First-principles data

formula, case, functional, remark, result
α-cristobalite SiO2(101) with 4.9 single silanols per nm², "reaction O-Hf(OEt)3* → O-HfH(OEt)2* + MeCH=O (β-hydride elimination; following O-H* + Hf(OEt)4 → O-Hf(OEt)3* + EtOH; the grafted Hf is bonded to one O and one OH of the surface), 1.63 nm² cell", ωB97M-V//r²SCAN+rVV10, not checked against measurements; the saddle may be that of another motion, activation energy 2.01 eV; reverse barrier from the adsorbed products 0.12 eV; overall kinetic barrier for reaction and desorption (largest cumulative climb between any state and a later one) 2.78 eV
"Si(100)-(2×1), with one Cl on each dimer atom", "etch step (*Si)2(*SiCl)SiCl + Br2(g) → (*Si)2SiBrCl + *SiBrCl (Br2 breaking the Si-Si dimer bond), 1.18 nm² cell", rev-vdW-DF2//r²SCAN+rVV10, r2SCAN+rVV10 missed its lab check on barriers; a lower path may exist, reaction barrier measured from the adsorbed initial state 0.56 eV; ΔE‡ measured from the separated reactants 0.35 eV; overall Ea (max. rise from any state to a later state) 0.56 eV
H-covered 2×2 GaN(0001) with adsorbed N adatoms, "reaction GaCl3(g) + H* → GaCl2* + HCl(g) (exchange with a surface group; the molecule's Cl atom bonds to the surface group's H atom, and the rest of the molecule stays on the surface) at a surface N adatom, periodic surface cell, 1.05 nm²", RPBE//r²SCAN+rVV10, not checked against measurements; the saddle may be that of another motion, activation energy with respect to the adsorbed reactant 2.82 eV; apparent barrier referenced to separated reactants 1.06 eV; reverse barrier from the adsorbed products 0.01 eV; overall kinetic barrier for reaction and desorption (largest cumulative climb between any state and a later one) 2.82 eV
H-covered 4H-SiC(0001) with bilayer steps, "reaction SiHCl(g) + H* → SiH2Cl* (insertion in a surface bond) at a surface C atom at a step's edge, 2.62 nm² cell", ωB97M-V//r²SCAN+rVV10 with a CCSD(T) cluster correction, not checked against measurements, activation energy with respect to the adsorbed reactant 1.62 eV; apparent barrier referenced to separated reactants 1.09 eV; activation energy for the back reaction 2.98 eV
"Cl-covered Si(001)-(2×1) with rebonded SB step edges, apart from the reacting sites", "reaction H* + H* → H2(g) (recombinative desorption) at two neighbouring rebonded atoms at a step's foot (Ge-H and Ge-H), periodic surface cell, 4.73 nm²", rev-vdW-DF2//r²SCAN+rVV10, "r2SCAN+rVV10 missed its lab check on barriers; a state with two lone dangling bonds may have a lower, spin-polarized form", activation energy 1.32 eV; overall kinetic barrier for reaction and desorption (largest cumulative climb between any state and a later one) 1.51 eV
β-Si₃N₄(0001) with 6.0 × 10^14 cm⁻² NH₂ and 6.0 × 10^14 cm⁻² NH, "etch step (*N)2(*NH)SiF + H2O(g) → (*N)(*NH)SiF(OH) + *NH (H2O breaking the Si-N back bond (to *N)), 1.50 nm^2 surface supercell", ωB97M-V//r²SCAN+rVV10 with a CCSD(T) cluster correction, r2SCAN+rVV10 missed its lab check on barriers; a lower path may exist, reaction barrier with respect to the adsorbed reactant 2.74 eV; energy of the TS referenced to the separated reactants 2.33 eV; energy barrier for the back reaction 1.92 eV
"H-Ge(100) surface (2×1, 1 H on each dimer atom)", "etch step (*Ge)2(*GeH)GeH + MeOH(g) → (*Ge)2(*GeH)Ge(OCH3) + H2(g) (MeOH replacing H), supercell cross-section 1.28 nm²", HSE06-D3(BJ)//r²SCAN+rVV10, r2SCAN+rVV10 missed its lab check on barriers, "reaction barrier measured from the adsorbed initial state 1.77 eV; ΔE‡ measured from the separated reactants 1.47 eV; reverse barrier from the adsorbed products 1.63 eV; overall barrier height (greatest energy of any state above any preceding one, desorption steps included) 1.77 eV"
OH-terminated a-HfO₂ (6.7 groups/nm²) with MoOCl₄ dissociatively chemisorbed as MoOCl₃* + Cl*, "reaction MoOCl3* + H2 → MoHCl3(OH)* (with further changes of bonds), simulation cell cross-section 1.19 nm²", HSE06-D3(BJ)//r²SCAN+rVV10, not checked against measurements; one patch of a glass that a learned potential made; other bonds change too; the precursor's own reaction is doubtful; the reference surface relaxed to a lower form, energy barrier with respect to the adsorbed state 1.93 eV; transition-state energy referenced to the reactants at infinite separation 1.89 eV; adsorbed-product state energy with respect to the isolated reactants (with annealing of the surface) -0.15 eV
clean TiN(100) surface, "reaction C5H13O2Si* → C3H7* + C2H6O2Si* at a full inhibitor layer of trimethoxy(propyl)silane (bound by Si(nPr)(OMe)3 → SiC5H13O2* + CH3O*; 1.7 per nm²), simulation cell cross-section 1.78 nm²", RPBE//r²SCAN+rVV10, r2SCAN+rVV10 missed its lab check on layers' densities and losses; an unconfirmed saddle; the saddle may be that of another motion, activation barrier 1.63 eV
"InN (10-10) surface, otherwise clean", "reaction Mg(C5H5)2(g) + NH2* → NH(MgC5H5)* + C5H6(g) (exchange with a surface group; the two bonds swap partners) at a surface In atom, with an H-terminated N neighbour, 1.61 nm² supercell", r²SCAN+rVV10, not checked against measurements; a higher saddle may lie on the way; a lower path may exist; the saddle covers only a later part of the step; the surface rearranged as it relaxed, activation energy relative to the initial point of the path 2.45 eV; apparent barrier referenced to separated reactants -0.15 eV; reverse barrier from the adsorbed products 1.32 eV
amorphous Al₂O₃ with 7.2×10¹⁴ OH/cm², "reaction EtSH → SEt* + H* (by S-H scission; EtSH = ethanethiol), simulation cell cross-section 1.11 nm²", HSE06-D3(BJ)//r²SCAN+rVV10, r2SCAN+rVV10 missed its lab check on barriers; one patch of a glass that a learned potential made; the slab has a lower form, energy barrier with respect to the adsorbed state 0.64 eV; transition-state energy referenced to the reactants at infinite separation -0.25 eV